First-principles data

Mo2SeS3 (space group P3m1), N on S's site, site 1b at 1/3 2/3 0.88
functional: r2SCAN+rVV10 with HSE06 band edges
(0/1-) thermodynamic transition level above the valence band edge: 0.16 eV
(0/1-) thermodynamic transition level below the conduction band edge: 1.01 eV

β-Si3N4 (space group P63/m), C on N's site next to C on N's site
functional: DFT-r2SCAN
metastable (0/1-) thermodynamic transition level above the valence band edge: 3.07 eV
metastable (1-/2-) thermodynamic transition level above the valence band edge: 2.29 eV

Si, substitutional As neighboring substitutional C
functional: DFT-r2SCAN
(1+/0) thermodynamic transition level above the valence band edge: 0.30 eV
(0/1-) thermodynamic transition level above the valence band edge: 0.65 eV

rhombohedral Ba2CaC6O6N6 (space group R-3, #148), (0001) face, top layer Ba, then C3O3N3
functional: DFT-r2SCAN
surface energy σ: 0.3 J m⁻²

orthorhombic Cs2CoO3 (space group Cmce, #64), (021) face, top layer Cs, then O (out of CoO), Cs, O, Co (out of CoO), O and 2 O
functional: r2SCAN+U
occupied surface-state level above the bulk VBM: 0.15 eV
tensile surface stress τ averaged over in-plane directions: 0.4 N/m

orthorhombic InAlN2 (space group Pna21, #33), missing Al atom, equilibrated with the crystal's decomposition phases
functional: r2SCAN with HSE06 band edges
remark: further charges may be stable
formation energy (charge -3, Fermi level at VBM): 13.63 eV

tetragonal CdZnSe2 (space group I-42d, #122), Se on the Cd site
functional: r2SCAN+rVV10 with HSE06 band edges
(2+/1+) thermodynamic transition level above the valence band edge: 0.06 eV
(2+/1+) thermodynamic transition level below the conduction band edge: 1.84 eV
(1+/0) thermodynamic transition level above the valence band edge: 0.48 eV
(1+/0) thermodynamic transition level below the conduction band edge: 1.42 eV
(0/1-) thermodynamic transition level above the valence band edge: 1.65 eV
(0/1-) thermodynamic transition level below the conduction band edge: 0.25 eV

monoclinic Ca2V2O7 (space group C2/m, #12), Dy atom occupying a Ca lattice site
functional: r2SCAN with HSE06 band edges
remark: further charges may be stable; 4f levels left out
(1+/0) thermodynamic transition level above the valence band edge: 3.72 eV
(1+/0) thermodynamic transition level below the conduction band edge: 1.05 eV

tetragonal Fe3Co4Si (space group I4/mmm, #139), (101) face, top layer Fe, then Co, Fe, Co and Fe
functional: DFT-r2SCAN
vacuum work function: 4.3 eV

β-InSe (space group P63/mmc), self-trapped electron
functional: r2SCAN+rVV10
remark: no self-trapped carrier was found
stabilisation energy of the self-trapped state: 0.00 eV

Sr2GaSiP (space group P21/m), Si vacancy
functional: DD-RSH-CAM
remark: further charges may be stable
(2+/1+) thermodynamic transition level above the valence band edge: 0.37 eV
(2+/1+) thermodynamic transition level below the conduction band edge: 0.05 eV
(1+/0) thermodynamic transition level above the valence band edge: 0.41 eV
(1+/0) thermodynamic transition level below the conduction band edge: 0.01 eV

ferroelectric orthorhombic HfO2, Lu atom occupying a Hf lattice site
functional: DFT-HSE06
total spin moment for q = 0: 1 μ_B
total spin moment for q = -1: 0 μ_B